At the r2SCAN level, a hydrogen interstitial complexed with lanthanum-site strontium in rhombohedral LaAlO<sub>3</sub> (charge 0) (remark: such values missed their lab check, which had only other elements) shows an initial-state Al 2p core-level shift ΔE<sub>B</sub> with respect to the perfect crystal for the atom at 2.6 Å from the defect centre of 0.24 eV, an initial-state Al 2p core-level shift ΔE<sub>B</sub> with respect to the perfect crystal for the atom at 2.7 Å from the defect centre of 0.11 eV, an initial-state La 3d core-level shift ΔE<sub>B</sub> with respect to the perfect crystal for the atom at 3.1 Å from the defect centre of -0.01 eV and an initial-state La 3d core-level shift ΔE<sub>B</sub> with respect to the perfect crystal for the atom at 3.4 Å from the defect centre of 0.15 eV. At the r2SCAN level, aluminum-site hafnium complexed with aluminum-site carbon in alpha-Al<sub>2</sub>O<sub>3</sub> (R-3c, No. 167) (charge +2) (remark: such values missed their lab check, which had only other elements) shows an average change in aluminum 2p binding energy from its perfect-crystal value for 2 atoms 3.2 Å from the defect center (initial-state approximation) of 0.38 eV and an average change in aluminum 2p binding energy from its perfect-crystal value for 3 atoms 3.8 Å from the defect center (initial-state approximation) of 0.98 eV.